First-principles data

Compound, Space group, Case, Theory, Remark, Result
As4Te3S3, Cm, -, r2SCAN+D4, doubtful, electron effective mass 0.27 m_e
TaCuZn2, P4mm, "(110) surface, 4.0 Å film", r2SCAN+D3(BJ), -, work function 4.1 eV
PdV2S2Se4, C2/m, "nanosheet, 1 layer", PBEsol+DMFT, -, computed band gap 0.0 eV
Nb4VN5, P-6m2, "point defect O(N) (site 2 of 3), 1 in 20", r²SCAN, -, density of states within about 0.4 eV of the Fermi level 0.101 states/eV per atom